First-principles data

[optB86b-vdW on r2SCAN geometries] cubic OsAl (#221), W diffusing by the vacancy mechanism, solute W substituted for Os plus an Os vacancy as the starting pair, whose minimum-energy configuration has W on the Al site, rich conditions bounded by the pure elements or by vacancies forming spontaneously, ignoring competing phases (remark: the same calculation in r2SCAN missed its lab check; may not be converged with the cell's size; an upper bound; diffusion in real samples may be far faster): diffusion activation energy at the equilibrium vacancy concentration under Os-rich conditions = 3.92 eV, diffusion activation energy at the equilibrium vacancy concentration under Al-rich conditions = 3.18 eV